{"compound": "CCHO* + O* → CCO* + OH* step on the (10-11) surface of Ru", "method": "harmonic transition-state theory on RPBE//rev-vdW-DF2", "log10 of the forward rate constant in site⁻¹ s⁻¹ at 200 °C and unit coverages": 1.0, "log10 of the forward rate constant in site⁻¹ s⁻¹ at 300 °C and unit coverages": 3.4, "log10 of the forward rate constant in site⁻¹ s⁻¹ at 400 °C and unit coverages": 5.0, "lg(k_rev/s⁻¹) at 300 °C, site-normalised, unit coverages": 1.9}
{"compound": "PH* → H* + P* on Rh(111)", "method": "harmonic transition-state theory on RPBE//rev-vdW-DF2", "remark": "the saddle is mainly another motion than the bond's breaking", "200 °C forward rate constant, log10(k/s⁻¹)": 9.9, "300 °C forward rate constant, log10(k/s⁻¹)": 10.5, "400 °C forward rate constant, log10(k/s⁻¹)": 10.9, "lg(k_rev/s⁻¹) at 300 °C, site-normalised, unit coverages": 5.7}
{"compound": "Mo(110) surface reaction step Al(CH3)3(s) + MoO2I2(s) → Al(CH3)3I(s) + MoO2I(s), with (s) denoting an adsorbed surface species", "method": "harmonic transition-state theory on rev-vdW-DF2", "remark": "this method missed its lab check on barriers; close to its periodic image, so may depend on the cell's size; only an estimate, as no saddle converged", "log10 of the forward rate constant in site⁻¹ s⁻¹ at 200 °C and unit coverages": 0.0, "log10 of the forward rate constant in site⁻¹ s⁻¹ at 300 °C and unit coverages": 2.4, "log10 of the forward rate constant in site⁻¹ s⁻¹ at 400 °C and unit coverages": 4.0}
{"compound": "reaction IrO(cod)* → Ir(cod)* + O* on Ir(211)", "system": "cod: 1,5-cyclooctadiene", "method": "harmonic transition-state theory on r2SCAN+rVV10//rev-vdW-DF2", "remark": "the same calculation in rev-vdW-DF2 missed its lab check on barriers", "200 °C forward rate constant, log10(k/s⁻¹)": 8.3, "300 °C forward rate constant, log10(k/s⁻¹)": 9.2, "400 °C forward rate constant, log10(k/s⁻¹)": 9.9, "lg(k_rev/s⁻¹) at 300 °C, site-normalised, unit coverages": 2.8}